Relaxed structures from a DFT study of interstitial B in MgZn7Se8 (F-43m)

They can include metastable forms and reference structures, such as a clean host or a free molecule. Learned potentials proposed many of the starting structures, and made any amorphous part.

A periodic cell (BMg4Se32Zn28, charge +3), relaxed in r2SCAN with forces of up to 0.10 eV/Å left:
65
Lattice="0 11.4043 0 -11.4043 0 0 0 0 11.4043" pbc="T T T"
Zn -8.551 8.564 -0.001
Se -10.103 1.125 1.119
Se -1.173 10.125 1.155
Se -4.204 1.386 1.396
Se -7.205 4.154 1.403
Se -1.406 4.226 1.386
Se -9.957 7.109 1.379
Se -4.175 7.18 1.397
Se -7.075 9.951 1.381
Mg -1.231 1.478 1.489
Zn -5.733 2.839 2.841
Zn -8.493 5.723 2.778
Zn -5.693 8.492 2.807
Zn -11.313 8.569 2.787
Zn -8.572 11.288 2.768
Zn -2.893 5.729 2.86
Zn -2.976 11.279 2.9
Zn -0.209 3.313 3.312
Se -7.214 1.409 4.147
Se -1.408 1.388 4.226
Se -4.264 4.239 4.236
Se -1.406 7.175 4.154
Se -9.939 9.936 4.245
Se -9.832 4.355 4.339
Se -7.096 7.104 4.25
Se -4.253 9.867 4.252
Mg -5.729 0 5.693
Zn -8.495 2.794 5.717
Zn -2.895 2.857 5.732
Zn -5.685 5.672 5.679
Zn -8.511 8.52 5.697
Zn -2.815 8.478 5.682
Zn -11.308 11.332 5.689
Mg -11.387 5.796 5.784
Se -9.951 1.384 7.099
Se -7.091 4.248 7.107
Se -4.255 7.094 7.098
Se -1.394 9.954 7.062
Se -4.176 1.397 7.177
Se -1.406 4.163 7.161
Se -9.906 7.226 7.225
Se -7.177 9.935 7.179
Zn -5.689 2.798 8.502
Zn -8.51 5.692 8.52
Zn -2.81 5.677 8.486
Zn -5.7 8.514 8.515
Zn -2.804 11.289 8.538
Zn -11.306 2.798 8.552
Zn -0.04 8.563 8.567
Zn -8.557 11.397 8.571
Se -9.935 4.249 9.931
Se -4.235 4.237 9.87
Se -7.175 7.177 9.931
Se -4.251 9.938 9.934
Se -7.08 1.38 9.951
Se -1.392 7.068 9.956
Se -1.171 1.175 10.108
Se -10.109 10.067 10.063
Zn -8.571 2.77 11.294
Zn -2.962 2.868 11.277
Zn -11.309 5.68 11.333
Zn -2.802 8.544 11.292
B -11.251 11.284 11.269
Zn -5.671 11.336 11.337
Mg -5.716 5.691 11.392

A periodic cell (BMg4Se32Zn28, charge +1), relaxed in r2SCAN with forces of up to 0.22 eV/Å left:
65
Lattice="0 11.4043 0 -11.4043 0 0 0 0 11.4043" pbc="T T T"
Zn -8.524 2.837 0.011
Mg -5.684 5.65 0.024
Zn -2.883 8.491 0.021
Mg -11.394 11.362 0.003
Zn -2.815 2.765 0.073
Se -10.15 7.121 1.252
Se -7.163 10.113 1.257
Se -9.963 1.479 1.439
Se -1.512 9.932 1.443
Se -4.3 1.414 1.483
Se -7.15 4.231 1.522
Se -1.458 4.256 1.484
Se -4.274 7.117 1.524
Zn -8.767 5.663 2.651
Zn -5.717 8.729 2.653
Zn -8.591 0.012 2.816
Zn -0.051 8.547 2.814
Zn -0.004 2.825 2.88
Zn -2.885 11.354 2.879
Zn -5.719 2.838 2.953
Zn -2.888 5.67 2.957
Se -7.817 7.764 3.62
Se -9.898 4.22 4.248
Se -10.143 10.108 4.237
Se -7.149 1.387 4.259
Se -1.471 1.422 4.271
Se -1.427 7.115 4.255
Se -4.267 9.852 4.255
Se -4.281 4.244 4.577
Zn -6.503 6.5 4.849
Zn -0.09 0.048 5.737
Zn -8.453 2.846 5.689
Mg -11.38 5.651 5.717
Zn -2.886 8.411 5.695
Zn -8.776 8.737 5.724
Mg -5.678 11.349 5.719
Zn -2.784 2.745 5.827
B -5.39 5.386 5.976
Se -9.913 1.414 7.099
Se -6.821 4.268 7.096
Se -4.285 6.791 7.113
Se -9.896 7.117 7.146
Se -7.146 9.861 7.138
Se -1.46 9.889 7.103
Se -4.198 1.343 7.209
Se -1.367 4.157 7.205
Zn -8.451 5.672 8.516
Zn -5.722 8.416 8.52
Zn -0.006 8.494 8.525
Zn -8.526 11.36 8.528
Zn -11.325 2.762 8.591
Zn -5.591 2.756 8.608
Zn -2.792 5.53 8.61
Zn -2.811 11.294 8.601
Se -7.135 1.433 9.935
Se -9.916 4.257 9.946
Se -1.482 7.101 9.93
Se -9.962 9.925 9.886
Se -4.296 9.879 9.948
Se -1.444 1.413 9.957
Se -4.202 4.157 10.028
Se -7.15 7.112 9.977
Zn -5.666 0.049 11.312
Zn -0.103 5.625 11.301
Zn -8.592 8.55 11.361

A periodic cell (BMg4Se32Zn28, charge -1), relaxed in r2SCAN with forces of up to 0.10 eV/Å left:
65
Lattice="0 11.4043 0 -11.4043 0 0 0 0 11.4043" pbc="T T T"
Se -7.336 4.314 1.238
Se -4.262 1.346 1.26
Se -9.981 1.442 1.436
Se -1.402 4.293 1.35
Se -9.996 7.164 1.393
Se -4.251 7.239 1.395
Se -7.147 9.979 1.4
Se -1.463 9.978 1.438
Zn -5.59 3.098 2.422
Zn -8.527 0.042 2.839
Zn -2.888 0.031 2.815
Zn -0.023 2.884 2.799
Zn -8.576 5.709 2.804
Zn -5.691 8.578 2.818
Zn -0.018 8.578 2.827
Zn -2.954 5.646 2.854
B -4.314 4.295 3.424
Se -7.119 1.575 4.042
Se -9.958 4.265 4.201
Se -1.486 7.188 4.178
Se -9.97 9.999 4.234
Se -4.265 9.996 4.228
Se -1.448 1.462 4.268
Se -7.099 7.104 4.252
Se -4.711 3.782 5.252
Mg -5.706 0.179 5.608
Zn -8.498 2.855 5.599
Mg -0.002 5.761 5.632
Zn -8.528 8.58 5.642
Zn -2.841 8.588 5.642
Zn -11.391 0.019 5.655
Zn -5.814 5.816 5.927
Zn -2.684 2.737 5.985
Se -9.951 1.446 7.049
Se -9.94 7.209 7.107
Se -4.254 7.218 7.138
Se -7.131 10.008 7.052
Se -1.399 9.982 7.084
Se -7.291 4.298 7.237
Se -1.369 4.322 7.204
Se -4.211 1.316 7.321
Zn -11.363 2.839 8.509
Zn -5.733 2.849 8.539
Zn -5.731 8.618 8.499
Zn 0 8.559 8.517
Zn -8.56 11.39 8.468
Zn -2.874 5.729 8.55
Zn -8.653 5.752 8.598
Zn -2.805 11.293 8.623
Se -7.175 1.406 9.937
Se -1.416 1.448 9.892
Se -10.045 4.286 9.949
Se -4.25 4.251 9.916
Se -7.179 7.217 9.886
Se -9.939 9.956 9.892
Se -1.426 7.165 9.953
Se -4.298 9.939 9.965
Zn -8.66 2.812 11.314
Zn -5.739 11.362 11.336
Zn -2.814 2.838 11.356
Zn -0.019 5.722 11.379
Mg -5.706 5.757 11.367
Zn -8.562 8.57 11.375
Zn -2.853 8.58 11.387
Mg -11.4 11.394 11.37

A periodic cell (BMg4Se32Zn28, atomic moments summing to 0.6 μB), relaxed in r2SCAN:
65
Lattice="0 11.4043 0 -11.4043 0 0 0 0 11.4043" pbc="T T T"
Se -4.246 1.385 1.307
Se -7.245 4.318 1.326
Se -1.378 4.262 1.319
Se -4.279 7.267 1.346
Se -9.958 1.463 1.447
Se -9.988 7.16 1.393
Se -7.145 9.993 1.402
Se -1.445 9.975 1.433
Zn -5.639 2.969 2.552
Zn -2.941 5.667 2.619
Zn -8.541 0.028 2.843
Zn -2.874 0.004 2.812
Zn -0.004 2.881 2.814
Zn -8.584 5.716 2.812
Zn -0.034 8.543 2.829
Zn -5.702 8.586 2.817
B -4.263 4.329 3.405
Se -7.113 1.547 4.099
Se -1.537 7.117 4.131
Se -1.427 1.433 4.248
Se -9.954 4.266 4.207
Se -7.134 7.142 4.242
Se -9.985 9.984 4.229
Se -4.259 9.977 4.213
Se -4.577 3.975 5.21
Mg -5.714 0.088 5.629
Zn -8.521 2.86 5.616
Mg -0.034 5.74 5.624
Zn -2.85 8.548 5.611
Zn -8.566 8.586 5.664
Zn -11.386 11.397 5.664
Zn -2.629 2.622 5.987
Zn -5.936 5.922 5.963
Se -9.956 1.444 7.054
Se -9.974 7.192 7.102
Se -4.272 7.221 7.146
Se -7.166 9.997 7.09
Se -1.425 9.967 7.061
Se -7.274 4.297 7.222
Se -1.394 4.286 7.197
Se -4.244 1.341 7.282
Zn -8.572 0.01 8.508
Zn -11.351 2.847 8.525
Zn -2.877 5.724 8.544
Zn -5.732 8.633 8.528
Zn -0.01 8.571 8.513
Zn -5.736 2.858 8.559
Zn -8.664 5.755 8.587
Zn -2.812 11.309 8.591
Se -1.419 1.443 9.881
Se -4.248 4.249 9.914
Se -7.198 7.218 9.882
Se -1.423 7.153 9.944
Se -9.95 9.957 9.897
Se -7.161 1.423 9.958
Se -10.009 4.282 9.973
Se -4.287 9.974 9.976
Zn -2.816 2.829 11.329
Mg -5.718 5.761 11.329
Mg -11.386 0.01 11.375
Zn -8.601 2.841 11.367
Zn -11.4 5.734 11.37
Zn -8.567 8.582 11.378
Zn -2.823 8.597 11.367
Zn -5.732 11.389 11.363

A periodic cell (BMg4Se32Zn28, charge +2, atomic moments summing to 0.7 μB), relaxed in r2SCAN with forces of up to 0.19 eV/Å left:
65
Lattice="0 11.4043 0 -11.4043 0 0 0 0 11.4043" pbc="T T T"
Zn -8.54 2.837 0.017
Mg -5.688 5.651 0.025
Zn -2.882 8.513 0.001
Zn -2.816 2.776 0.053
Se -10.132 7.137 1.274
Se -7.171 10.091 1.278
Se -9.974 1.475 1.439
Se -1.513 9.937 1.43
Se -4.302 1.422 1.459
Se -7.161 4.237 1.508
Se -1.46 4.262 1.469
Se -4.265 7.128 1.496
Zn -8.769 5.668 2.645
Zn -5.678 8.735 2.64
Zn -8.599 0.01 2.811
Zn -0.053 8.563 2.809
Zn -5.765 2.799 2.898
Zn -0.007 2.833 2.873
Zn -2.854 5.721 2.907
Zn -2.884 11.366 2.853
Se -7.673 7.662 3.723
Se -9.901 4.227 4.239
Se -4.257 9.87 4.245
Se -10.124 10.09 4.233
Se -7.156 1.376 4.256
Se -1.478 1.428 4.259
Se -1.419 7.119 4.25
Se -4.313 4.27 4.563
Zn -6.384 6.384 4.96
Zn -0.091 0.037 5.723
Zn -8.508 2.805 5.652
Mg -11.376 5.653 5.707
Zn -2.852 8.453 5.656
Zn -8.763 8.735 5.726
Mg -5.683 11.342 5.715
Zn -2.753 2.729 5.842
B -5.269 5.227 6.132
Se -9.943 1.418 7.101
Se -6.847 4.286 7.086
Se -4.315 6.793 7.091
Se -9.911 7.128 7.134
Se -7.149 9.869 7.143
Se -1.466 9.896 7.102
Se -4.211 1.361 7.191
Se -1.381 4.179 7.19
Zn -0.004 8.51 8.521
Zn -8.548 11.365 8.519
Zn -5.583 2.722 8.642
Zn -11.349 2.77 8.592
Zn -2.763 5.52 8.641
Zn -8.52 5.723 8.559
Zn -5.761 8.455 8.566
Zn -2.819 11.305 8.588
Se -7.155 1.429 9.937
Se -1.461 1.416 9.944
Se -1.482 7.12 9.92
Se -9.966 9.93 9.883
Se -4.302 9.897 9.94
Se -4.22 4.171 10.006
Se -9.939 4.258 9.953
Se -7.16 7.11 9.987
Zn -5.677 0.04 11.319
Zn -0.1 5.653 11.315
Zn -8.598 8.558 11.359
Mg -11.403 11.369 11.395

A periodic cell (BMg4Se32Zn28, charge +3), relaxed in r2SCAN with forces of up to 0.13 eV/Å left:
65
Lattice="0 11.4043 0 -11.4043 0 0 0 0 11.4043" pbc="T T T"
Mg -5.73 5.627 0.014
Zn -5.74 0.069 0.076
Zn -2.857 2.896 0.128
Zn -11.357 5.745 0.081
B -0.189 0.489 0.483
Se -1.161 10.338 1.328
Se -10.082 1.38 1.378
Se -9.942 7.184 1.447
Se -7.131 9.992 1.424
Se -4.279 1.454 1.458
Se -7.213 4.204 1.482
Se -1.401 4.335 1.456
Se -4.292 7.12 1.527
Zn -2.857 0.115 2.898
Zn -5.709 2.888 2.887
Zn -0.035 2.919 2.913
Zn -8.533 5.729 2.874
Zn -2.817 5.723 2.915
Zn -11.265 8.646 2.872
Zn -5.723 8.609 2.886
Zn -8.564 11.352 2.876
Se -7.213 1.486 4.198
Se -9.913 4.24 4.236
Se -1.396 7.251 4.194
Se -4.168 9.962 4.221
Se -1.397 1.456 4.319
Se -4.243 4.291 4.299
Se -7.077 7.131 4.278
Se -9.947 10.022 4.362
Mg -5.728 0.021 5.618
Zn -11.361 0.082 5.75
Zn -8.533 2.872 5.728
Zn -2.805 2.902 5.726
Zn -5.668 5.709 5.718
Mg -0.023 5.674 5.676
Zn -2.828 8.525 5.687
Zn -8.449 8.573 5.695
Se -4.294 1.529 7.116
Se -7.075 4.275 7.131
Se -9.81 7.063 7.061
Se -4.224 7.137 7.136
Se -9.936 1.446 7.179
Se -7.113 9.972 7.177
Se -1.349 9.968 7.2
Se -1.396 4.193 7.252
Zn -3.168 11.215 8.192
Zn -2.832 5.68 8.529
Zn -11.063 8.434 8.463
Zn -5.711 8.513 8.518
Zn -11.266 2.859 8.648
Zn -5.718 2.884 8.616
Zn -8.45 5.687 8.571
Zn -8.543 11.389 8.567
Se -7.127 1.423 9.993
Se -4.166 4.222 9.968
Se -9.946 4.359 10.018
Se -7.124 7.183 9.971
Se -1.35 7.201 9.961
Se -9.998 10.006 9.995
Se -4.241 10.005 10.007
Mg -1.255 10.067 10.049
Se -1.167 1.344 10.338
Zn -3.143 8.21 11.234
Zn -8.564 2.871 11.356
Zn -8.555 8.57 11.393

A periodic cell (BMg4Se32Zn28, atomic moments summing to 0.6 μB), relaxed in r2SCAN with forces of up to 0.11 eV/Å left:
65
Lattice="0 11.4043 0 -11.4043 0 0 0 0 11.4043" pbc="T T T"
Zn -11.4 5.675 0.001
Se -4.315 1.465 1.319
Se -9.825 1.46 1.395
Se -7.127 4.285 1.416
Se -9.96 7.142 1.373
Se -4.178 7.156 1.419
Se -7.069 9.973 1.355
Se -1.432 9.984 1.432
Se -1.341 4.234 1.469
Zn -3.132 11.202 2.611
Zn -5.696 2.88 2.819
Zn -8.527 5.734 2.794
Zn -2.774 5.707 2.818
Zn -5.75 8.448 2.771
Zn -11.369 8.56 2.815
Zn -8.463 11.4 2.804
Zn -11.2 2.785 2.924
Se -7.108 1.482 4.22
B -0.664 1.459 4.208
Se -9.836 4.307 4.244
Se -4.327 4.394 4.234
Se -1.421 7.194 4.21
Se -4.351 9.804 4.191
Se -9.874 9.942 4.199
Se -7.15 7.133 4.257
Se -2.465 1.164 4.58
Zn -11.176 0.103 5.562
Mg -5.645 0.022 5.677
Zn -8.47 2.894 5.703
Mg -11.362 5.731 5.655
Zn -5.706 5.804 5.699
Zn -8.52 8.565 5.697
Zn -2.794 8.603 5.675
Zn -3.173 3.137 5.94
Se -1.335 10.061 7.043
Se -9.886 1.485 7.135
Se -7.077 4.34 7.133
Se -1.431 4.278 7.133
Se -9.934 7.196 7.142
Se -4.22 7.175 7.111
Se -7.123 9.967 7.133
Se -4.358 1.51 7.307
Zn -8.518 0.006 8.529
Zn -2.787 0.031 8.503
Zn -11.37 2.863 8.529
Zn -8.545 5.741 8.526
Zn -2.81 5.747 8.549
Zn -5.669 8.579 8.529
Zn -0.007 8.597 8.512
Zn -5.752 2.933 8.663
Se -1.421 1.491 9.917
Se -9.958 4.306 9.943
Se -7.142 7.196 9.91
Se -9.932 9.971 9.908
Se -4.21 9.996 9.927
Se -7.144 1.44 9.973
Se -4.18 4.288 9.953
Se -1.381 7.147 9.965
Zn -5.687 0.002 11.305
Mg -11.356 0.051 11.38
Zn -8.523 2.902 11.369
Zn -2.779 2.885 11.403
Mg -5.669 5.745 11.365
Zn -8.546 8.582 11.364
Zn -2.812 8.566 11.368

A periodic cell (BMg4Se32Zn28, atomic moments summing to 0.6 μB), relaxed in r2SCAN with forces of up to 0.11 eV/Å left:
65
Lattice="0 11.4043 0 -11.4043 0 0 0 0 11.4043" pbc="T T T"
Zn -2.88 2.845 0.001
Mg -5.706 5.676 0.003
Zn -2.759 8.504 0.105
Se -4.313 1.421 1.408
Se -9.938 1.483 1.429
Se -1.438 4.276 1.407
Se -9.97 7.126 1.385
Se -7.13 9.976 1.412
Se -7.17 4.246 1.467
Se -4.258 7.141 1.463
Se -1.424 9.976 1.458
Zn -5.74 2.826 2.844
Zn -0.014 2.845 2.819
Zn -8.546 5.737 2.843
Zn -2.879 5.673 2.843
Zn -5.739 8.52 2.849
Zn -0.025 8.524 2.794
Zn -8.595 11.386 2.815
Zn -2.872 11.401 2.811
Se -7.203 1.43 4.247
Se -1.464 1.447 4.227
Se -9.948 4.251 4.189
Se -1.469 7.146 4.197
Se -4.22 9.907 4.192
Se -10.091 10.001 4.168
Se -4.317 4.274 4.253
Se -7.183 7.175 4.307
Zn -0.048 0.017 5.649
Mg -5.499 0.148 5.566
Mg -11.393 5.712 5.65
Zn -8.58 2.879 5.68
Zn -2.805 2.932 5.662
Zn -5.749 5.705 5.671
Zn -2.821 8.55 5.681
Zn -8.697 8.661 5.681
B -7.917 10.001 6.973
Se -10.081 1.509 7.06
Se -7.133 4.271 7.112
Se -1.425 4.283 7.137
Se -9.978 7.13 7.148
Se -4.203 7.051 7.08
Se -1.428 9.981 7.114
Se -4.13 1.571 7.152
Se -6.213 10.322 7.678
Zn -8.761 11.374 8.405
Zn -8.555 5.702 8.522
Zn -0.023 8.516 8.54
Zn -2.822 0.012 8.554
Zn -5.735 2.813 8.552
Zn -0.029 2.895 8.557
Zn -2.822 5.652 8.563
Zn -5.336 8.31 8.784
Se -7.208 1.395 9.93
Se -1.453 1.489 9.947
Se -4.263 4.225 9.928
Se -7.132 7.156 9.923
Se -9.974 9.908 9.94
Se -9.962 4.28 9.963
Se -1.426 7.104 9.987
Se -4.106 9.97 10.123
Mg -11.39 0.018 11.381
Zn -8.528 2.856 11.379
Zn -11.392 5.676 11.389
Zn -8.532 8.557 11.383
Zn -5.736 11.402 11.362

A periodic cell (BMg4Se32Zn28, charge -1), relaxed in r2SCAN with forces of up to 0.13 eV/Å left:
65
Lattice="0 11.4043 0 -11.4043 0 0 0 0 11.4043" pbc="T T T"
Zn -8.562 2.809 0.044
Mg -5.737 5.652 0.002
Zn -8.538 8.556 0.023
Mg -0.018 11.375 0.033
Zn -5.657 0.027 0.067
Zn -2.883 2.791 0.101
Se -1.414 4.411 1.3
Se -1.404 9.719 1.324
Se -9.923 7.081 1.424
Se -4.286 7.136 1.431
Se -7.142 9.988 1.434
Se -4.197 1.298 1.513
Se -9.991 1.454 1.521
Se -7.139 4.172 1.488
Zn -11.311 3.086 2.785
Zn -5.771 8.501 2.824
Zn -5.613 2.768 2.858
Zn -8.511 5.663 2.855
Zn -2.889 5.697 2.851
Zn -11.365 8.473 2.863
Zn -8.575 11.365 2.906
Zn -2.514 10.904 3.103
Se -1.951 2.413 3.876
B -1.349 0.624 4.293
Se -7.142 1.43 4.26
Se -9.86 4.255 4.308
Se -4.447 4.424 4.311
Se -7.186 7.138 4.284
Se -1.477 7.127 4.263
Se -4.333 9.784 4.276
Se -9.947 9.895 4.291
Zn -0.025 0.036 5.662
Mg 0 5.683 5.713
Zn -8.561 8.545 5.737
Mg -5.652 11.39 5.696
Zn -8.524 2.787 5.755
Zn -5.816 5.777 5.757
Zn -2.88 8.505 5.768
Zn -2.971 3.167 5.902
Se -9.951 1.38 7.171
Se -4.21 1.479 7.168
Se -7.131 4.251 7.169
Se -9.94 7.143 7.196
Se -4.307 7.092 7.197
Se -7.143 9.948 7.168
Se -1.425 9.929 7.163
Se -1.397 4.297 7.301
Zn -11.368 2.784 8.605
Zn -5.709 2.811 8.589
Zn -8.561 5.672 8.58
Zn -2.884 5.674 8.632
Zn -5.719 8.561 8.584
Zn -0.002 8.555 8.569
Zn -8.529 11.385 8.588
Zn -2.82 11.37 8.56
Se -1.424 7.112 9.938
Se -7.122 1.401 10.021
Se -1.467 1.44 9.982
Se -9.956 4.245 10.002
Se -4.252 4.185 9.99
Se -7.17 7.147 9.958
Se -9.932 9.936 9.967
Se -4.287 9.98 9.98
Zn -11.366 5.754 11.337
Zn -2.9 8.463 11.325

A periodic cell (BMg4Se32Zn28, charge +3), relaxed in r2SCAN with forces of up to 0.18 eV/Å left:
65
Lattice="0 11.4043 0 -11.4043 0 0 0 0 11.4043" pbc="T T T"
B -11.38 0.003 0.142
Zn -8.581 2.799 0.07
Zn -11.375 5.694 0.097
Mg -5.68 5.701 0.085
Zn -2.77 8.589 0.07
Zn -5.683 11.399 0.099
Zn -2.93 2.946 0.22
Zn -8.453 8.465 0.192
Se -10.15 1.232 1.324
Se -1.203 10.166 1.324
Se -4.267 1.415 1.51
Se -7.176 4.191 1.519
Se -1.4 4.29 1.504
Se -9.958 7.111 1.504
Se -4.17 7.198 1.52
Se -7.098 9.977 1.502
Zn -2.769 0.042 2.86
Zn -0.036 2.787 2.855
Zn -5.694 2.855 2.942
Zn -8.521 5.673 2.925
Zn -2.831 5.715 2.938
Zn -5.671 8.528 2.922
Zn -11.347 8.594 2.854
Zn -8.59 11.358 2.858
Se -9.964 4.189 4.242
Se -4.182 9.979 4.24
Se -7.184 1.416 4.253
Se -1.424 1.443 4.339
Se -4.243 4.271 4.348
Se -7.103 7.116 4.345
Se -1.398 7.2 4.258
Se -9.933 9.943 4.329
Zn -8.431 2.95 5.63
Zn -2.967 8.416 5.616
Zn -11.378 11.391 5.58
Zn -2.837 2.867 5.793
Mg -11.376 5.692 5.75
Zn -5.678 5.686 5.758
Zn -8.512 8.525 5.783
Mg -5.68 11.402 5.755
Se -9.928 1.442 7.176
Se -7.107 4.27 7.189
Se -4.255 7.11 7.2
Se -1.432 9.94 7.166
Se -4.195 1.452 7.261
Se -1.42 4.215 7.264
Se -9.929 7.178 7.256
Se -7.162 9.946 7.26
Mg -0.003 0.003 8.532
Zn -5.676 2.855 8.617
Zn -8.519 5.705 8.614
Zn -2.841 5.672 8.622
Zn -5.697 8.522 8.614
Zn -8.409 0.046 8.688
Zn -11.307 2.983 8.678
Zn -0.078 8.383 8.653
Zn -3 11.299 8.657
Se -4.205 4.215 10.017
Se -7.164 7.174 10.014
Se -7.071 1.453 10.087
Se -9.919 4.312 10.089
Se -1.44 7.074 10.095
Se -4.296 9.925 10.1
Se -1.241 1.257 10.303
Se -10.132 10.149 10.3

A periodic cell (BMg8Se64Zn56, charge +3), relaxed in r2SCAN:
129
Lattice="-11.4043 0 11.4043 0 11.4043 11.4043 -11.4043 11.4043 0" pbc="T T T"
Zn -8.581 8.58 0.048
Mg -1.267 1.5 1.504
Zn -11.325 8.557 2.831
Zn -8.574 11.32 2.815
Zn -5.74 2.883 2.881
Zn -8.544 5.682 2.865
Zn -2.937 5.773 2.904
Zn -5.701 8.558 2.867
Zn -0.215 3.332 3.327
Se -4.302 4.286 4.283
Se -7.133 7.128 4.269
Se -9.972 9.968 4.286
Se -12.837 12.825 4.264
Zn -8.543 2.866 5.681
Zn -5.734 5.726 5.724
Zn -14.21 8.52 5.731
Zn -8.535 8.533 5.725
Zn -2.883 8.554 5.685
Zn -2.94 2.91 5.77
Mg -0.004 5.822 5.822
Zn -11.347 11.361 5.756
Zn -8.518 14.208 5.757
Se -7.134 4.268 7.13
Se -4.279 7.126 7.125
Se -12.831 9.984 7.133
Se -9.987 12.833 7.149
Se -9.959 7.156 7.155
Se -7.16 9.955 7.156
Se -15.658 12.848 7.17
Se -12.863 15.652 7.159
Zn -11.326 2.835 8.547
Zn -14.213 5.736 8.514
Zn -8.536 5.727 8.532
Zn -5.729 8.532 8.53
Zn -2.847 11.325 8.545
Zn -5.73 14.224 8.52
Zn -8.583 0.052 8.579
Zn -5.7 2.87 8.556
Zn -2.883 5.69 8.553
Zn -17.107 8.569 8.565
Zn -11.39 8.558 8.555
Zn -0.079 8.595 8.591
Zn -14.248 11.412 8.574
Zn -8.557 11.385 8.561
Zn -11.422 14.261 8.58
Zn -8.56 17.116 8.576
Se -9.954 9.949 9.947
Se -9.977 4.285 9.966
Se -12.833 7.134 9.981
Se -7.159 7.155 9.955
Se -15.674 9.977 9.975
Se -4.293 9.969 9.963
Se -18.514 12.813 9.975
Se -7.133 12.833 9.977
Se -12.869 12.866 9.954
Se -15.658 15.647 9.959
Se -9.976 15.676 9.977
Se -12.83 18.507 9.978
Zn -8.574 2.82 11.312
Zn -2.849 8.552 11.318
Zn -11.35 5.759 11.357
Zn -14.25 8.578 11.407
Zn -8.555 8.565 11.381
Zn -17.069 11.408 11.406
Mg -11.411 11.407 11.408
Zn -5.754 11.359 11.355
Zn -8.574 14.248 11.409
Zn -14.258 14.256 11.408
Mg -17.117 17.096 11.428
Zn -11.406 17.074 11.408
Mg -5.739 17.139 11.402
Se -21.531 12.56 12.558
Se -12.609 21.542 12.607
Se -12.836 4.261 12.821
Se -15.659 7.171 12.846
Se -9.99 7.153 12.829
Se -18.515 9.975 12.814
Se -7.133 9.979 12.831
Se -15.684 12.836 12.835
Se -4.245 12.818 12.809
Se -18.635 15.596 12.85
Se -7.156 15.64 12.847
Se -12.833 15.675 12.831
Se -9.971 18.51 12.819
Se -15.609 18.603 12.849
Se -12.871 9.954 12.865
Se -9.953 12.863 12.862
Zn -8.523 5.765 14.201
Zn -5.728 8.527 14.22
Zn -8.572 11.413 14.247
Zn -17.118 14.252 14.246
Zn -11.408 14.253 14.25
Zn -14.249 17.104 14.244
Zn -11.423 8.582 14.258
Zn -14.259 11.412 14.253
Zn -14.407 22.728 14.329
Se -15.658 9.959 15.645
Se -7.153 12.847 15.642
Se -18.63 12.851 15.593
Se -9.952 15.642 15.643
Se -12.847 18.603 15.599
Se -12.862 7.157 15.651
Se -9.976 9.976 15.674
Se -12.835 12.833 15.674
Se -15.684 15.678 15.672
Se -18.53 18.543 15.688
Se -15.672 21.29 15.681
Se -21.258 15.784 15.785
Zn -8.558 8.581 17.111
Mg -17.118 11.425 17.093
Zn -11.408 11.41 17.068
Zn -14.254 14.251 17.096
Zn -17.095 17.105 17.096
Mg -11.417 17.098 17.097
Mg -17.144 22.805 17.143
Se -12.831 9.979 18.505
Se -9.974 12.818 18.508
Se -18.529 15.695 18.539
Se -15.682 18.538 18.533
Se -15.612 12.849 18.598
Se -12.851 15.601 18.599
Se -18.609 21.361 18.62
Se -21.335 18.663 18.66
Se -15.674 15.681 21.286
Se -18.606 18.618 21.36
Se -12.608 12.605 21.541
Se -21.541 21.505 21.505
Zn -14.391 14.325 22.707
B -22.69 22.71 22.714
